DFT results

Mo3Sb in Pm-3n by r2SCAN => D_calc 10.31 g/cc, energy relative to competing phases 107 meV per atom, cohesive energy Ec 4.74 eV per atom, D(EF) 0.58 per eV per atom
Sc2Co3Ga in P63/mmc by r2SCAN => D_calc 6.41 g/cc, energy relative to competing phases -28 meV per atom, cohesive energy Ec 4.59 eV per atom, D(EF) 0.66 per eV per atom
YNiGe in I41md by r2SCAN => D_calc 6.50 g/cc, energy relative to competing phases 24 meV per atom, cohesive energy Ec 5.02 eV per atom, D(EF) 0.62 per eV per atom
Pd2Cd5 in Ibam by r2SCAN => D_calc 9.61 g/cc, energy relative to competing phases 36 meV per atom, cohesive energy Ec 2.20 eV per atom, D(EF) 0.33 per eV per atom
Tl2WO4 in Pnma by r2SCAN => D_calc 7.65 g/cc, energy relative to competing phases 10 meV per atom, cohesive energy Ec 5.09 eV per atom [experimental value: Tl2WO4 (hexagonal): density 7.854 g/cm³]
BSe in P-3m1 by vdW-DF-cx => D_calc 4.56 g/cc, energy relative to competing phases 16 meV per atom
Mo7Tc2Pb in Cmcm by PBEsol => D_calc 10.92 g/cc, energy relative to competing phases 69 meV per atom, D(EF) 0.61 per eV per atom
Lu2O2Se in P-3m1 by r2SCAN => D_calc 9.45 g/cc, energy relative to competing phases -75 meV per atom, cohesive energy Ec 6.72 eV per atom
Pt7Al in Fm-3m by r2SCAN => D_calc 19.19 g/cc, energy relative to competing phases 27 meV per atom, cohesive energy Ec 5.77 eV per atom, D(EF) 1.16 per eV per atom
CaLu2Rh2GeSi2 in Cmc21 by r2SCAN => D_calc 8.03 g/cc, energy relative to competing phases 63 meV per atom, cohesive energy Ec 5.33 eV per atom, D(EF) 0.49 per eV per atom
Cs2Mo3Re3Sb3Se3 in P-6 by r²SCAN+rVV10 => D_calc 7.48 g/cc, energy relative to competing phases 140 meV per atom, cohesive energy Ec 4.68 eV per atom
AgMg2InS4 in Cm by r2SCAN => D_calc 3.52 g/cc, energy relative to competing phases 37 meV per atom, cohesive energy Ec 3.64 eV per atom
Zr2Au2N in P-3m1 by r2SCAN => D_calc 11.50 g/cc, energy relative to competing phases 176 meV per atom, cohesive energy Ec 5.59 eV per atom, D(EF) 0.87 per eV per atom
Ba2HfO4 in I4/mmm by r²SCAN+rVV10 => D_calc 7.41 g/cc, energy relative to competing phases -9 meV per atom, cohesive energy Ec 6.71 eV per atom
RbHf2Zr3N6 in P-3m1 by r2SCAN => D_calc 8.36 g/cc, energy relative to competing phases 20 meV per atom, cohesive energy Ec 6.67 eV per atom, D(EF) 0.23 per eV per atom
AcThO2N in P-3m1 by r²SCAN+rVV10 => D_calc 9.88 g/cc, energy relative to competing phases 23 meV per atom, cohesive energy Ec 7.24 eV per atom